Computed values

RPBE on r2SCAN geometries gives substitutional zinc on an tantalum site in a-Ta50C25N25 (mean over sites) (remark: not checked against measurements; a learned potential made the glass) an E_sub (vs. bulk Zn and bulk Ta) of 2.01 eV. RPBE on rescaled rev-vdW-DF2 geometries gives substitutional Br replacing one Si atom at a depth of 5.4 Å beneath the Si-terminated C49-TiSi2(021) surface (axes a < c < b) (remark: the same calculation in rev-vdW-DF2 missed its lab check on pure metals; the real surface would probably be partly covered by its own adatoms) an E_sub (Br from HBr(g) − ½H2(g), Si to Si(s)) of 3.45 eV. PBEsol on r2SCAN geometries predicts that substitutional hafnium on an ruthenium site in a-Ru80P20 (mean over sites) (remark: not checked against measurements; a learned potential made the glass) has an E_sub (vs. bulk Hf and bulk Ru) of -1.61 eV. rev-vdW-DF2 predicts that substitutional Hf at the Si site 5.0 Å below the Ni/Si-terminated NiSi(010) surface (axes b < a < c) (remark: this method missed its lab check on pure metals) has an energy to replace one silicon atom with hafnium using the elemental solids as reservoirs of 0.79 eV. rev-vdW-DF2 gives Rh in place of one Ni atom 4.3 Å below the Al-terminated NiAl(100) surface (remark: this method missed its lab check on pure metals; the clean slab may be magnetic) a substitution energy of Rh for Ni relative to solid Rh and ferromagnetic bulk Ni of -0.65 eV. rev-vdW-DF2 gives one Sc dopant at a first-layer Pd lattice site of the Pd(100) slab (remark: this method missed its lab check on pure metals) an energy to replace one palladium atom with scandium using the elemental solids as reservoirs of -3.48 eV and an E_segr from a like site at 3.9 Å depth to this site (negative if exothermic) of 0.28 eV. BEEF-vdW on rescaled rev-vdW-DF2 geometries gives Rh substituting for one Ir atom 4.6 Å beneath the stepped Ir(211) surface (remark: the same calculation in rev-vdW-DF2 missed its lab check on pure metals) an energy to replace one iridium atom with rhodium using the elemental solids as reservoirs of -0.06 eV. BEEF-vdW on rescaled rev-vdW-DF2 geometries gives one niobium atom incorporated on the iridium sublattice of IrSi at 0.8 Å below the silicon-terminated (011) face (axes b < a < c) (remark: the same calculation in rev-vdW-DF2 missed its lab check on pure metals) an energy to replace one iridium atom with niobium using the elemental solids as reservoirs of 1.04 eV and an E_segr from a like site at 3.5 Å depth to this site (negative if exothermic) of 0.25 eV. RPBE on rescaled rev-vdW-DF2 geometries predicts that one silver atom incorporated on the scandium sublattice in the outermost plane of the scandium-terminated (010) face of ScSi (axes c < a < b) (remark: the same calculation in rev-vdW-DF2 missed its lab check on pure metals) has an energy to replace one scandium atom with silver using the elemental solids as reservoirs of 1.74 eV and an E_segr from a like site at 4.8 Å depth to this site (negative if exothermic) of -0.66 eV. BEEF-vdW on rescaled rev-vdW-DF2 geometries predicts that Nb substituting for one Mo atom 2.3 Å beneath the stepped Mo(321) surface (remark: the same calculation in rev-vdW-DF2 missed its lab check on pure metals) has an energy to replace one molybdenum atom with niobium using the elemental solids as reservoirs of -0.38 eV and an E_segr from a like site at 4.0 Å depth to this site (negative if exothermic) of -0.01 eV. RPBE on rescaled rev-vdW-DF2 geometries gives substitutional Ga at the Ti site 3.8 Å below the Si/Ti-terminated Ti5Si3(0001) surface (remark: the same calculation in rev-vdW-DF2 missed its lab check on pure metals; run without spin, though it may be magnetic) a ΔE_sub (Ga from GaH3(g) − 3/2 H2(g), Ti to Ti(s)) of 0.42 eV. PBEsol on r2SCAN geometries gives substitutional yttrium on an ruthenium site in a-Ru50Ti50 (mean over sites) (remark: not checked against measurements; a learned potential made the glass) an E_sub (vs. bulk Y and bulk Ru) of 1.49 eV. rev-vdW-DF2 gives Rh in place of one Pt atom 2.3 Å below the Pt(111) surface (remark: this method missed its lab check on pure metals) an energy to replace one platinum atom with rhodium using the elemental solids as reservoirs of -0.04 eV and an E_segr from a like site at 4.6 Å depth to this site (negative if exothermic) of 0.00 eV. PBEsol on r2SCAN geometries predicts that substitutional boron on an titanium site in a-TiSi (mean over sites) (remark: not checked against measurements; a learned potential made the glass) has an E_sub (vs. bulk B and bulk Ti) of 2.52 eV. RPBE on rescaled rev-vdW-DF2 geometries predicts that scandium substituted for one aluminum atom 5.5 Å beneath the aluminum-terminated (110) surface of gamma TiAl (indices of the four-atom cell) (remark: the same calculation in rev-vdW-DF2 missed its lab check on pure metals) has an energy to replace one aluminum atom with scandium using the elemental solids as reservoirs of 1.57 eV. RPBE on rescaled rev-vdW-DF2 geometries predicts that the N-terminated (10-11) surface of epsilon-phase TaN containing one Zn-on-Ta point defect at a depth of 3.7 Å (remark: the same calculation in rev-vdW-DF2 missed its lab check on pure metals) has an energy to replace one tantalum atom with zinc using the elemental solids as reservoirs of 3.67 eV. RPBE on rescaled rev-vdW-DF2 geometries predicts that H in place of one Ti atom 3.1 Å below the Si/Ti-terminated TiSi(210) surface (axes b < c < a, H sits at the side of the vacancy, whose formation is included) (remark: the same calculation in rev-vdW-DF2 missed its lab check on pure metals) has a defect formation energy of substitutional H at Ti site, referenced to gaseous ½ H2 and elemental solid Ti of 3.08 eV and an E_segr from a like site at 5.1 Å depth to this site (negative if exothermic) of -0.19 eV. RPBE on r2SCAN geometries gives substitutional phosphorus on an tantalum site in a-Ta50C25N25 (mean over sites) (remark: not checked against measurements; a learned potential made the glass) an E_sub (vs. bulk P and bulk Ta) of 2.01 eV. r2SCAN+rVV10 on rescaled rev-vdW-DF2 geometries gives substitutional Sc at the Rh site 0.2 Å below the Al/Rh-terminated RhAl(110) surface (remark: the same calculation in rev-vdW-DF2 missed its lab check on pure metals) an energy to replace one rhodium atom with scandium using the elemental solids as reservoirs of 0.77 eV and an E_segr from a like site at 4.3 Å depth to this site (negative if exothermic) of -1.76 eV. rev-vdW-DF2 gives Ni substituting for one Si atom in the top layer of the Co/Si-terminated CoSi2(110) surface (Ni relaxes off the site) (remark: this method missed its lab check on pure metals; metastable, as the impurity lies lower away from the site) an E_f(Ni_Si) referenced to solid Si and FM bulk Ni of 0.57 eV and an E_segr from a like site at 3.8 Å depth to this site (negative if exothermic) of -0.38 eV. RPBE on rescaled rev-vdW-DF2 geometries predicts that the H_W defect 1.2 Å beneath the Si-terminated surface of tetragonal WSi2(112) (H sits at the side of the vacancy, whose formation is included) (remark: the same calculation in rev-vdW-DF2 missed its lab check on pure metals; metastable, as the impurity lies lower away from the site) has a defect formation energy of substitutional H at W site, referenced to gaseous ½ H2 and elemental solid W of 2.76 eV and an E_segr from a like site at 5.1 Å depth to this site (negative if exothermic) of -0.61 eV. RPBE on rescaled rev-vdW-DF2 geometries gives I in place of one Si atom 2.3 Å below the Mo/Si-terminated tetragonal MoSi2(110) surface (remark: the same calculation in rev-vdW-DF2 missed its lab check on pure metals) an E_sub (I from HI(g) − ½H2(g), Si to Si(s)) of 4.71 eV and an E_segr from a like site at 4.5 Å depth to this site (negative if exothermic) of -0.38 eV. RPBE on rescaled rev-vdW-DF2 geometries gives Mg in place of one Rh atom 4.5 Å below the stepped Rh(211) surface (remark: the same calculation in rev-vdW-DF2 missed its lab check on pure metals) an energy to replace one rhodium atom with magnesium using the elemental solids as reservoirs of -0.62 eV. RPBE on rescaled rev-vdW-DF2 geometries predicts that substitutional Mo at the Ru site 4.2 Å below the Al/Ru-terminated RuAl(110) surface (remark: the same calculation in rev-vdW-DF2 missed its lab check on pure metals) has an energy to replace one ruthenium atom with molybdenum using the elemental solids as reservoirs of 1.05 eV. RPBE on rescaled rev-vdW-DF2 geometries predicts that substitutional Zr at the Co site 4.1 Å below the Al/Co-terminated CoAl(110) surface (remark: the same calculation in rev-vdW-DF2 missed its lab check on pure metals) has a substitution energy of Zr for Co relative to solid Zr and ferromagnetic bulk Co of 2.57 eV. RPBE on rescaled rev-vdW-DF2 geometries predicts that Mg substituting for one Ru atom 3.9 Å beneath the stepped Ru(10-15) surface (remark: the same calculation in rev-vdW-DF2 missed its lab check on pure metals) has an energy to replace one ruthenium atom with magnesium using the elemental solids as reservoirs of 0.44 eV. rev-vdW-DF2 predicts that one scandium atom incorporated on the tantalum sublattice of TaSi2 at 3.3 Å below the silicon-terminated (10-12) face (remark: this method missed its lab check on pure metals) has an energy to replace one tantalum atom with scandium using the elemental solids as reservoirs of 0.19 eV and an E_segr from a like site at 4.2 Å depth to this site (negative if exothermic) of -0.13 eV. r2SCAN+rVV10 on rescaled rev-vdW-DF2 geometries gives one Nb-for-Si substitution 4.1 Å deep in NbSi2(10-12) with Si termination (remark: the same calculation in rev-vdW-DF2 missed its lab check on pure metals) an energy to replace one silicon atom with niobium using the elemental solids as reservoirs of 1.87 eV. r2SCAN+rVV10 on rescaled rev-vdW-DF2 geometries predicts that one Ti-for-Si substitution 5.6 Å deep in ZrSi2(021) with Si termination (axes c < a < b, Ti relaxes off the site) (remark: the same calculation in rev-vdW-DF2 missed its lab check on pure metals) has an energy to replace one silicon atom with titanium using the elemental solids as reservoirs of 1.06 eV. r2SCAN+rVV10 on rescaled rev-vdW-DF2 geometries gives Cu substituted for one N atom 2.1 Å below the TiN(100) surface (remark: the same calculation in rev-vdW-DF2 missed its lab check on pure metals) a substitution energy of Cu for N, Cu from solid Cu, N returned to gaseous NH3 minus 3/2 H2 of 5.77 eV. BEEF-vdW on rescaled rev-vdW-DF2 geometries predicts that substitutional Nb at a lattice site 2.0 Å below the ferromagnetic Ni(111) surface (remark: the same calculation in rev-vdW-DF2 missed its lab check on pure metals) has a substitution energy of Nb for Ni relative to solid Nb and ferromagnetic bulk Ni of -0.94 eV and an E_segr from a like site at 4.0 Å depth to this site (negative if exothermic) of -0.29 eV. RPBE on r2SCAN geometries gives substitutional phosphorus on an tantalum site in a-Ta4N (mean over sites) (remark: not checked against measurements; a learned potential made the glass) an E_sub (vs. bulk P and bulk Ta) of -0.86 eV.